Relaxed structures from a DFT study of the etch step (*Ge)2Ge(OH)2 + HF(g) → (*Ge)GeF(OH)2 + *GeH (HF breaking the Ge-Ge back bond; once the site has reacted with 1 H2O) on Ge(111), with one H on each top Ge atom

They can include metastable forms, forms that only their symmetry keeps from distorting, and reference structures, such as a clean host or a free molecule. Many lattices were held, and may come from another functional. Learned potentials proposed many of the starting structures, and made any amorphous part.

A slab (1 F, 54 Ge, 21 H and 2 O atoms), relaxed in r2SCAN+rVV10 with the first 27 atoms held:
78
Lattice="11.9997 0 0 -5.9999 10.3921 0 0 0 25" pbc="T T F"
H 0 0 6
H 4 0 6
H 8 0 6
H -2 3.464 6
H 2 3.464 6
H 6 3.464 6
H -4 6.928 6
H 0 6.928 6
H 4 6.928 6
Ge 0 0 7.541
Ge 4 0 7.541
Ge 8 0 7.541
Ge -2 3.464 7.541
Ge 2 3.464 7.541
Ge 6 3.464 7.541
Ge -4 6.928 7.541
Ge 0 6.928 7.541
Ge 4 6.928 7.541
Ge 0 2.309 8.358
Ge 4 2.309 8.358
Ge 8 2.309 8.358
Ge -2 5.773 8.358
Ge 2 5.773 8.358
Ge 6 5.773 8.358
Ge -4 9.237 8.358
Ge 0 9.237 8.358
Ge 4 9.237 8.358
Ge 3.997 2.229 10.746
Ge 0.001 2.319 10.795
Ge 8.003 2.319 10.795
Ge -1.998 5.782 10.798
Ge 2.018 5.763 10.797
Ge 5.988 5.765 10.799
Ge -4.03 9.215 10.817
Ge 0.033 9.213 10.814
Ge 4.004 9.245 10.815
Ge 4.005 4.517 11.495
Ge 1.99 1.145 11.606
Ge 6.012 1.145 11.593
Ge 10.005 1.17 11.621
Ge 0.006 4.632 11.617
Ge 8.001 4.632 11.616
Ge -1.998 8.094 11.616
Ge 2.044 8.062 11.683
Ge 5.963 8.063 11.697
Ge 4.014 4.565 13.892
H 4.034 6.111 13.929
Ge 2.026 1.266 14.039
Ge 5.971 1.262 14.023
Ge 10.01 1.213 14.064
Ge 0.003 4.673 14.065
Ge 8.009 4.685 14.061
Ge -2.009 8.155 14.06
Ge 2.006 8.164 14.155
Ge 6.032 8.184 14.172
Ge 4.002 0.08 14.836
Ge 7.949 0.122 14.808
Ge 2.03 3.569 14.836
Ge 5.996 3.557 14.831
Ge -0.014 6.991 14.841
Ge 0.058 0.13 14.86
Ge -1.998 3.522 14.854
Ge -3.976 6.982 14.89
Ge 4.024 7.594 15.475
H 4.011 0.078 16.385
H 0.077 0.183 16.406
H 7.927 0.186 16.364
H -1.995 3.512 16.404
H 5.924 3.525 16.372
H 2.1 3.555 16.378
O 4.116 6.037 16.352
H -3.92 6.947 16.437
H -0.08 6.972 16.409
H 3.605 9.507 16.806
O 3.967 8.625 16.95
H 3.648 6.132 17.195
H 1.124 6.4 17.459
F 1.761 6.029 18.032

A slab (1 F, 54 Ge, 21 H and 2 O atoms), relaxed in r2SCAN+rVV10 with the first 27 atoms held:
78
Lattice="11.9997 0 0 -5.9999 10.3921 0 0 0 25" pbc="T T F"
H 0 0 6
H 4 0 6
H 8 0 6
H -2 3.464 6
H 2 3.464 6
H 6 3.464 6
H -4 6.928 6
H 0 6.928 6
H 4 6.928 6
Ge 0 0 7.541
Ge 4 0 7.541
Ge 8 0 7.541
Ge -2 3.464 7.541
Ge 2 3.464 7.541
Ge 6 3.464 7.541
Ge -4 6.928 7.541
Ge 0 6.928 7.541
Ge 4 6.928 7.541
Ge 0 2.309 8.358
Ge 4 2.309 8.358
Ge 8 2.309 8.358
Ge -2 5.773 8.358
Ge 2 5.773 8.358
Ge 6 5.773 8.358
Ge -4 9.237 8.358
Ge 0 9.237 8.358
Ge 4 9.237 8.358
Ge 0.008 2.311 10.797
Ge 4.002 2.269 10.765
Ge 8.017 2.315 10.8
Ge -1.993 5.772 10.797
Ge 2.007 5.774 10.793
Ge 6.002 5.756 10.813
Ge -4.045 9.204 10.835
Ge 3.992 9.245 10.814
Ge -0.023 9.253 10.768
Ge 4.005 4.562 11.55
Ge 2.004 1.14 11.602
Ge 6.016 1.16 11.599
Ge 10.016 1.161 11.642
Ge 0.014 4.622 11.617
Ge 8.015 4.621 11.639
Ge -1.999 8.085 11.598
Ge 1.967 8.106 11.561
Ge 5.933 8.039 11.742
Ge 2.073 1.209 14.031
Ge 6.05 1.188 14.033
Ge 4.077 4.511 13.961
Ge -1.915 8.11 14.024
Ge 1.938 8.207 13.974
Ge 10.062 1.178 14.092
Ge 0.058 4.647 14.062
Ge 8.058 4.649 14.087
H 4.185 6.012 14.263
H 3.281 7.556 14.315
Ge 6.128 8.148 14.256
Ge 4.059 0.026 14.818
Ge 8.03 0.062 14.846
Ge 2.065 3.506 14.843
Ge 6.067 3.468 14.844
Ge 0.066 6.956 14.843
Ge 0.104 0.109 14.906
Ge -1.937 3.493 14.861
Ge -3.845 6.95 14.899
Ge 4.704 7.362 16.139
H 4.053 0.012 16.368
H 7.937 0.045 16.389
H 0.17 0.216 16.443
H 6.001 3.426 16.388
H -1.932 3.491 16.41
H 2.093 3.479 16.388
H -3.7 6.951 16.432
H 0.056 6.988 16.389
F 3.227 6.422 16.463
O 4.209 8.853 16.991
O 5.828 6.367 17.106
H 3.438 8.67 17.541
H 5.335 5.864 17.766

A slab (1 F, 54 Ge, 21 H and 2 O atoms), relaxed in r2SCAN+rVV10 with the first 27 atoms held:
78
Lattice="11.9997 0 0 -5.9999 10.3921 0 0 0 25" pbc="T T F"
H 0 0 6
H 4 0 6
H 8 0 6
H -2 3.464 6
H 2 3.464 6
H 6 3.464 6
H -4 6.928 6
H 0 6.928 6
H 4 6.928 6
Ge 0 0 7.541
Ge 4 0 7.541
Ge 8 0 7.541
Ge -2 3.464 7.541
Ge 2 3.464 7.541
Ge 6 3.464 7.541
Ge -4 6.928 7.541
Ge 0 6.928 7.541
Ge 4 6.928 7.541
Ge 0 2.309 8.358
Ge 4 2.309 8.358
Ge 8 2.309 8.358
Ge -2 5.773 8.358
Ge 2 5.773 8.358
Ge 6 5.773 8.358
Ge -4 9.237 8.358
Ge 0 9.237 8.358
Ge 4 9.237 8.358
Ge 4 2.229 10.749
Ge -0.001 2.319 10.796
Ge 8.001 2.322 10.793
Ge -2 5.781 10.798
Ge 2.01 5.768 10.8
Ge 5.983 5.756 10.796
Ge -4.027 9.207 10.815
Ge 0.03 9.214 10.814
Ge 4 9.245 10.813
Ge 3.995 4.519 11.5
Ge 1.99 1.139 11.597
Ge 6.014 1.144 11.599
Ge 9.998 1.169 11.617
Ge 0.004 4.63 11.618
Ge 7.999 4.633 11.617
Ge -1.995 8.091 11.62
Ge 2.041 8.067 11.691
Ge 5.961 8.056 11.68
Ge 4.009 4.537 13.902
Ge 5.989 1.248 14.031
Ge 2.05 1.258 14.029
H 4.014 6.089 13.965
Ge 9.993 1.214 14.06
Ge 0.005 4.68 14.063
Ge 8.01 4.68 14.062
Ge -1.981 8.14 14.063
Ge 6.048 8.166 14.149
Ge 1.984 8.177 14.165
Ge 0.061 0.128 14.794
Ge 4.016 0.065 14.838
Ge 6.002 3.546 14.836
Ge 2.017 3.553 14.841
Ge 7.958 0.118 14.86
Ge -1.991 3.521 14.851
Ge -3.958 6.978 14.885
Ge -0.003 6.977 14.89
Ge 4.017 7.556 15.417
H 4.013 0.071 16.387
H 0.081 0.175 16.356
H 7.922 0.191 16.403
H -1.991 3.504 16.4
H 2.085 3.525 16.382
H 5.936 3.529 16.377
O 3.952 6.05 16.375
H -3.925 6.945 16.432
H -0.05 6.94 16.437
H 4.6 9.462 16.787
O 3.996 8.712 16.869
H 4.013 6.248 17.33
H 4.075 7.947 18.196
F 4.106 7.24 18.86

A slab (1 F, 54 Ge, 21 H and 2 O atoms), relaxed in r2SCAN+rVV10 with the first 27 atoms held:
78
Lattice="11.9997 0 0 -5.9999 10.3921 0 0 0 25" pbc="T T F"
H 0 0 6
H 4 0 6
H 8 0 6
H -2 3.464 6
H 2 3.464 6
H 6 3.464 6
H -4 6.928 6
H 0 6.928 6
H 4 6.928 6
Ge 0 0 7.541
Ge 4 0 7.541
Ge 8 0 7.541
Ge -2 3.464 7.541
Ge 2 3.464 7.541
Ge 6 3.464 7.541
Ge -4 6.928 7.541
Ge 0 6.928 7.541
Ge 4 6.928 7.541
Ge 0 2.309 8.358
Ge 4 2.309 8.358
Ge 8 2.309 8.358
Ge -2 5.773 8.358
Ge 2 5.773 8.358
Ge 6 5.773 8.358
Ge -4 9.237 8.358
Ge 0 9.237 8.358
Ge 4 9.237 8.358
Ge 4 2.234 10.75
Ge 0.004 2.319 10.793
Ge 8.003 2.324 10.793
Ge -1.998 5.783 10.797
Ge 2.011 5.766 10.798
Ge 5.99 5.769 10.8
Ge -4.025 9.21 10.814
Ge 0.028 9.215 10.815
Ge 4.008 9.243 10.814
Ge 4.002 4.527 11.498
Ge 1.993 1.14 11.6
Ge 6.015 1.146 11.598
Ge 10.004 1.17 11.61
Ge 0.004 4.63 11.616
Ge 8.001 4.634 11.614
Ge -1.996 8.092 11.624
Ge 2.043 8.065 11.679
Ge 5.97 8.065 11.7
Ge 4.005 4.529 13.899
Ge 2.028 1.246 14.031
Ge 10.014 1.213 14.048
Ge 5.965 1.254 14.032
H 3.996 6.081 13.983
Ge 0.002 4.676 14.062
Ge 8.01 4.685 14.057
Ge -2.001 8.136 14.066
Ge 1.969 8.169 14.148
Ge 6.054 8.178 14.176
Ge 4 0.061 14.841
Ge 7.956 0.125 14.806
Ge -1.997 3.518 14.843
Ge 2.012 3.542 14.835
Ge 6.004 3.55 14.834
Ge 0.055 0.127 14.852
Ge -3.965 6.97 14.912
Ge -0.02 6.976 14.884
Ge 4.007 7.557 15.397
H 4.007 0.071 16.389
H 0.074 0.22 16.394
H 7.949 0.174 16.366
H -1.995 3.499 16.393
H 2.083 3.524 16.378
H 5.936 3.526 16.376
O 4.06 6.058 16.387
H -0.049 6.944 16.431
H -3.904 6.916 16.451
H 3.571 9.498 16.793
O 3.995 8.638 16.902
H 4.085 6.315 17.319
H 5.412 8.556 17.579
F 6.3 8.337 17.87

A slab (1 F, 54 Ge, 21 H and 2 O atoms), relaxed in r2SCAN+rVV10 with the first 27 atoms held:
78
Lattice="11.9997 0 0 -5.9999 10.3921 0 0 0 25" pbc="T T F"
H 0 0 6
H 4 0 6
H 8 0 6
H -2 3.464 6
H 2 3.464 6
H 6 3.464 6
H -4 6.928 6
H 0 6.928 6
H 4 6.928 6
Ge 0 0 7.541
Ge 4 0 7.541
Ge 8 0 7.541
Ge -2 3.464 7.541
Ge 2 3.464 7.541
Ge 6 3.464 7.541
Ge -4 6.928 7.541
Ge 0 6.928 7.541
Ge 4 6.928 7.541
Ge 0 2.309 8.358
Ge 4 2.309 8.358
Ge 8 2.309 8.358
Ge -2 5.773 8.358
Ge 2 5.773 8.358
Ge 6 5.773 8.358
Ge -4 9.237 8.358
Ge 0 9.237 8.358
Ge 4 9.237 8.358
Ge 4 2.228 10.745
Ge -0.004 2.311 10.798
Ge 8.012 2.317 10.796
Ge -1.999 5.78 10.797
Ge 2.014 5.765 10.8
Ge 5.986 5.759 10.797
Ge -4.032 9.211 10.812
Ge 0.036 9.216 10.813
Ge 4.002 9.246 10.818
Ge 4.001 4.516 11.494
Ge 1.991 1.142 11.598
Ge 6.016 1.147 11.59
Ge 10.003 1.163 11.649
Ge 0.004 4.626 11.611
Ge 8.001 4.629 11.615
Ge -1.996 8.095 11.606
Ge 2.044 8.064 11.694
Ge 5.963 8.058 11.689
Ge 4.013 4.551 13.893
H 4.004 6.095 13.95
Ge 2.022 1.245 14.028
Ge 5.992 1.247 14.016
Ge -2.013 8.157 14.047
Ge 10.001 1.192 14.101
Ge -0.001 4.657 14.058
Ge 8.01 4.674 14.06
Ge 1.995 8.179 14.172
Ge 6.042 8.176 14.159
Ge 4.012 0.082 14.823
Ge 2.025 3.546 14.824
Ge 5.998 3.543 14.826
Ge -0.023 6.98 14.819
Ge 0.06 0.116 14.873
Ge 7.945 0.121 14.88
Ge -1.999 3.511 14.858
Ge -3.97 6.973 14.88
Ge 4.03 7.603 15.445
H 4.018 0.072 16.373
H 0.139 0.178 16.415
H 7.856 0.2 16.417
H -1.99 3.529 16.408
H 2.089 3.537 16.369
H 5.932 3.517 16.368
O 4.209 6.124 16.448
H -3.914 6.947 16.428
H -0.127 6.964 16.39
O 3.895 8.876 16.728
H 3.478 6.081 17.087
H 1.065 6.491 17.316
H 4.406 8.616 17.505
F 1.749 6.174 17.878

A slab (1 F, 54 Ge, 21 H and 2 O atoms), relaxed in r2SCAN+rVV10 with the first 27 atoms held:
78
Lattice="11.9997 0 0 -5.9999 10.3921 0 0 0 25" pbc="T T F"
H 0 0 6
H 4 0 6
H 8 0 6
H -2 3.464 6
H 2 3.464 6
H 6 3.464 6
H -4 6.928 6
H 0 6.928 6
H 4 6.928 6
Ge 0 0 7.541
Ge 4 0 7.541
Ge 8 0 7.541
Ge -2 3.464 7.541
Ge 2 3.464 7.541
Ge 6 3.464 7.541
Ge -4 6.928 7.541
Ge 0 6.928 7.541
Ge 4 6.928 7.541
Ge 0 2.309 8.358
Ge 4 2.309 8.358
Ge 8 2.309 8.358
Ge -2 5.773 8.358
Ge 2 5.773 8.358
Ge 6 5.773 8.358
Ge -4 9.237 8.358
Ge 0 9.237 8.358
Ge 4 9.237 8.358
Ge 4 2.228 10.749
Ge 0.004 2.316 10.794
Ge 8.005 2.318 10.795
Ge -1.999 5.778 10.798
Ge 2.014 5.759 10.797
Ge 5.986 5.762 10.799
Ge -4.029 9.208 10.815
Ge 0.029 9.211 10.814
Ge 4.007 9.244 10.813
Ge 4.002 4.518 11.503
Ge 1.993 1.138 11.602
Ge 6.015 1.143 11.596
Ge 10.007 1.167 11.618
Ge 0.004 4.627 11.617
Ge 7.999 4.63 11.617
Ge -1.999 8.088 11.619
Ge 2.044 8.06 11.675
Ge 5.964 8.06 11.695
Ge 4.006 4.535 13.905
Ge 2.026 1.246 14.033
Ge 5.966 1.254 14.028
H 3.994 6.087 13.973
Ge 10.017 1.21 14.061
Ge 0.003 4.673 14.062
Ge 8.007 4.68 14.062
Ge -2.001 8.138 14.062
Ge 1.976 8.163 14.144
Ge 6.041 8.179 14.169
Ge 4.001 0.062 14.837
Ge 7.954 0.121 14.797
Ge -1.997 3.519 14.85
Ge 2.015 3.544 14.838
Ge 6.001 3.548 14.841
Ge 0.058 0.121 14.864
Ge -3.973 6.974 14.895
Ge -0.018 6.976 14.875
Ge 4.007 7.559 15.418
H 4.012 0.068 16.386
H 0.099 0.193 16.407
H 7.936 0.164 16.36
H -1.994 3.504 16.399
H 2.083 3.525 16.379
H 5.938 3.514 16.383
O 4.064 6.056 16.381
H -3.919 6.938 16.442
H -0.048 6.946 16.423
H 3.368 9.439 16.797
O 4.022 8.729 16.86
H 4.051 6.259 17.336
H 4.045 7.973 18.192
F 4.066 7.269 18.859

A slab (1 F, 54 Ge, 21 H and 2 O atoms), relaxed in r2SCAN+rVV10 with the first 27 atoms held:
78
Lattice="11.9997 0 0 -5.9999 10.3921 0 0 0 25" pbc="T T F"
H 0 0 6
H 4 0 6
H 8 0 6
H -2 3.464 6
H 2 3.464 6
H 6 3.464 6
H -4 6.928 6
H 0 6.928 6
H 4 6.928 6
Ge 0 0 7.541
Ge 4 0 7.541
Ge 8 0 7.541
Ge -2 3.464 7.541
Ge 2 3.464 7.541
Ge 6 3.464 7.541
Ge -4 6.928 7.541
Ge 0 6.928 7.541
Ge 4 6.928 7.541
Ge 0 2.309 8.358
Ge 4 2.309 8.358
Ge 8 2.309 8.358
Ge -2 5.773 8.358
Ge 2 5.773 8.358
Ge 6 5.773 8.358
Ge -4 9.237 8.358
Ge 0 9.237 8.358
Ge 4 9.237 8.358
Ge -0.009 2.312 10.792
Ge 4.004 2.272 10.761
Ge 8 2.312 10.798
Ge -2.005 5.778 10.792
Ge 2.011 5.751 10.807
Ge 5.994 5.775 10.794
Ge -3.989 9.247 10.777
Ge 0.049 9.211 10.837
Ge 4.018 9.241 10.817
Ge 6.003 1.148 11.605
Ge 1.996 1.161 11.591
Ge 9.996 1.159 11.634
Ge -0.009 4.621 11.609
Ge 4.007 4.558 11.555
Ge 7.993 4.626 11.613
Ge -1.996 8.092 11.596
Ge 6.028 8.093 11.609
Ge 2.075 8.036 11.726
Ge 1.963 1.212 14.021
Ge 5.929 1.246 14.037
Ge -0.053 4.644 14.047
Ge 3.934 4.566 13.968
Ge -2.082 8.133 14.025
Ge 6.067 8.204 14.038
Ge 9.971 1.174 14.082
Ge 7.961 4.657 14.057
H 3.85 6.074 14.213
Ge 1.848 8.153 14.237
H 4.779 7.503 14.475
Ge 3.952 0.05 14.821
Ge 1.951 3.497 14.83
Ge 5.942 3.544 14.843
Ge 9.953 3.49 14.846
Ge 0.003 0.079 14.867
Ge 7.904 0.123 14.863
Ge -0.164 6.94 14.865
Ge 7.965 6.961 14.855
Ge 3.094 7.56 16.283
H 3.961 0.037 16.371
H 0.115 0.131 16.403
H 7.893 0.191 16.415
H 1.985 3.471 16.375
H 5.931 3.507 16.389
H 9.973 3.496 16.395
H -0.246 6.882 16.406
H -3.997 6.97 16.401
O 3.875 6.013 16.68
F 4.265 8.82 16.685
H 3.772 5.875 17.631
O 1.973 7.716 17.663
H 1.807 8.641 17.875

A slab (1 F, 54 Ge, 21 H and 2 O atoms), relaxed in r2SCAN+rVV10 with the first 27 atoms held:
78
Lattice="11.9997 0 0 -5.9999 10.3921 0 0 0 25" pbc="T T F"
H 0 0 6
H 4 0 6
H 8 0 6
H -2 3.464 6
H 2 3.464 6
H 6 3.464 6
H -4 6.928 6
H 0 6.928 6
H 4 6.928 6
Ge 0 0 7.541
Ge 4 0 7.541
Ge 8 0 7.541
Ge -2 3.464 7.541
Ge 2 3.464 7.541
Ge 6 3.464 7.541
Ge -4 6.928 7.541
Ge 0 6.928 7.541
Ge 4 6.928 7.541
Ge 0 2.309 8.358
Ge 4 2.309 8.358
Ge 8 2.309 8.358
Ge -2 5.773 8.358
Ge 2 5.773 8.358
Ge 6 5.773 8.358
Ge -4 9.237 8.358
Ge 0 9.237 8.358
Ge 4 9.237 8.358
Ge -0.014 2.318 10.796
Ge 3.992 2.297 10.777
Ge 7.988 2.312 10.793
Ge -2.003 5.771 10.798
Ge 1.998 5.762 10.82
Ge 5.997 5.777 10.793
Ge 0.051 9.209 10.836
Ge 4.016 9.239 10.808
Ge -3.957 9.257 10.756
Ge 6.06 8.112 11.531
Ge 5.988 1.148 11.595
Ge 1.985 1.156 11.592
Ge 9.986 1.16 11.615
Ge -0.009 4.62 11.646
Ge 3.999 4.593 11.602
Ge 7.991 4.62 11.616
Ge -1.988 8.082 11.599
Ge 2.075 8.043 11.747
Ge 6.022 8.15 13.934
Ge 1.926 1.14 14.023
Ge 5.914 1.196 14.022
Ge 3.918 4.478 14.031
Ge -2.096 8.093 14.027
Ge 9.937 1.18 14.057
Ge -0.042 4.642 14.097
Ge 7.948 4.631 14.061
H 4.682 7.462 14.148
Ge 1.871 8.169 14.267
H 3.84 5.952 14.476
Ge 3.933 0.007 14.816
Ge 11.933 0.003 14.814
Ge 7.912 6.942 14.828
Ge 7.897 0.13 14.888
Ge 1.916 3.406 14.865
Ge 5.954 3.475 14.856
Ge 9.95 3.485 14.855
Ge -0.152 6.95 14.901
Ge 3.131 7.307 16.222
H 3.95 0.006 16.367
H 7.876 0.27 16.422
H 1.952 3.266 16.401
H 5.958 3.436 16.403
H 9.946 3.466 16.405
H -0.259 6.951 16.441
H 7.928 6.988 16.374
H 5.973 10.346 16.364
O 4.843 6.993 16.641
O 2.266 5.869 16.815
H 5.12 7.667 17.275
F 2.809 8.549 17.437
H 2.78 5.442 17.511

A slab (1 F, 54 Ge, 21 H and 2 O atoms), relaxed in r2SCAN+rVV10 with the first 27 atoms held:
78
Lattice="11.9997 0 0 -5.9999 10.3921 0 0 0 25" pbc="T T F"
H 0 0 6
H 4 0 6
H 8 0 6
H -2 3.464 6
H 2 3.464 6
H 6 3.464 6
H -4 6.928 6
H 0 6.928 6
H 4 6.928 6
Ge 0 0 7.541
Ge 4 0 7.541
Ge 8 0 7.541
Ge -2 3.464 7.541
Ge 2 3.464 7.541
Ge 6 3.464 7.541
Ge -4 6.928 7.541
Ge 0 6.928 7.541
Ge 4 6.928 7.541
Ge 0 2.309 8.358
Ge 4 2.309 8.358
Ge 8 2.309 8.358
Ge -2 5.773 8.358
Ge 2 5.773 8.358
Ge 6 5.773 8.358
Ge -4 9.237 8.358
Ge 0 9.237 8.358
Ge 4 9.237 8.358
Ge -0.013 2.317 10.793
Ge 4.007 2.269 10.761
Ge 8.001 2.31 10.797
Ge -2.007 5.78 10.791
Ge 2.008 5.757 10.81
Ge 5.994 5.773 10.793
Ge 0.052 9.205 10.839
Ge 4.008 9.241 10.819
Ge -3.992 9.254 10.777
Ge 4.004 4.558 11.549
Ge 6.007 1.143 11.604
Ge 1.994 1.17 11.595
Ge 9.996 1.159 11.64
Ge -0.01 4.625 11.613
Ge 7.994 4.623 11.609
Ge -2.001 8.095 11.592
Ge 6.023 8.096 11.594
Ge 2.073 8.034 11.754
Ge 1.972 1.226 14.026
Ge 5.947 1.219 14.035
Ge 3.948 4.553 13.96
Ge -2.076 8.138 14.019
Ge 6.073 8.226 14.018
Ge 9.965 1.177 14.088
Ge -0.051 4.657 14.053
Ge 7.963 4.651 14.05
H 3.888 6.062 14.217
Ge 1.864 8.144 14.281
H 4.773 7.546 14.464
Ge 3.955 0.053 14.821
Ge 1.955 3.512 14.836
Ge 5.953 3.518 14.832
Ge 9.957 3.495 14.846
Ge 7.964 6.962 14.833
Ge 0.008 0.096 14.866
Ge 7.917 0.114 14.902
Ge -0.168 6.947 14.885
Ge 3.173 7.516 16.298
H 3.963 0.033 16.37
H 0.119 0.116 16.401
H 7.891 0.204 16.443
H 2.003 3.497 16.382
H 5.939 3.5 16.379
H 9.968 3.508 16.396
H -0.305 6.884 16.417
H -4.02 6.969 16.384
H 5.142 6.356 16.615
F 4.175 8.902 16.74
O 4.215 6.157 16.795
O 1.903 7.45 17.535
H 2.283 7.134 18.364

A slab (1 F, 54 Ge, 21 H and 2 O atoms), relaxed in r2SCAN+rVV10 with the first 27 atoms held:
78
Lattice="11.9997 0 0 -5.9999 10.3921 0 0 0 25" pbc="T T F"
H 0 0 6
H 4 0 6
H 8 0 6
H -2 3.464 6
H 2 3.464 6
H 6 3.464 6
H -4 6.928 6
H 0 6.928 6
H 4 6.928 6
Ge 0 0 7.541
Ge 4 0 7.541
Ge 8 0 7.541
Ge -2 3.464 7.541
Ge 2 3.464 7.541
Ge 6 3.464 7.541
Ge -4 6.928 7.541
Ge 0 6.928 7.541
Ge 4 6.928 7.541
Ge 0 2.309 8.358
Ge 4 2.309 8.358
Ge 8 2.309 8.358
Ge -2 5.773 8.358
Ge 2 5.773 8.358
Ge 6 5.773 8.358
Ge -4 9.237 8.358
Ge 0 9.237 8.358
Ge 4 9.237 8.358
Ge 0.016 2.316 10.794
Ge 4.008 2.29 10.777
Ge 8.016 2.318 10.794
Ge -1.991 5.771 10.799
Ge 2.013 5.78 10.794
Ge 5.998 5.754 10.817
Ge -4.045 9.207 10.838
Ge 3.983 9.242 10.808
Ge -0.03 9.253 10.762
Ge 2.013 1.145 11.601
Ge 6.019 1.155 11.593
Ge 10.019 1.164 11.614
Ge 0.021 4.625 11.616
Ge 4.003 4.583 11.605
Ge 8.014 4.621 11.639
Ge -2.001 8.083 11.605
Ge 1.954 8.109 11.554
Ge 5.929 8.039 11.73
Ge 2.094 1.206 14.03
Ge 6.08 1.158 14.023
Ge 4.089 4.504 14.035
Ge -1.878 8.1 14.037
Ge 1.996 8.163 13.963
Ge 10.06 1.184 14.054
Ge 0.065 4.636 14.061
Ge 8.047 4.636 14.088
H 3.332 7.474 14.21
Ge 6.15 8.178 14.242
H 4.137 5.984 14.449
Ge 4.08 0.019 14.82
Ge 8.065 0.02 14.828
Ge -1.938 3.49 14.849
Ge 0.109 6.942 14.842
Ge 0.107 0.136 14.874
Ge 6.084 3.421 14.869
Ge 2.062 3.487 14.859
Ge -3.832 6.951 14.873
Ge 4.998 7.379 16.279
H 4.068 0.015 16.37
H 0.103 0.232 16.415
H 6.072 3.293 16.403
H 2.055 3.449 16.406
H -1.937 3.471 16.398
H -3.763 6.935 16.425
H 0.092 6.974 16.388
H 2.027 10.388 16.374
F 5.558 5.75 16.671
O 3.262 7.404 16.666
H 3.183 7.586 17.612
O 5.632 8.293 17.675
H 6.547 8.057 17.865
